DFT results

With hybrid DFT (HSE06), we obtain for Na₂Ga₂O₃ (C2/m) a calculated band gap of 3.70 eV.
With DFT (r2SCAN), we obtain for Ca₂Sb₂O₅ (Pnma) a calculated band gap of 2.21 eV.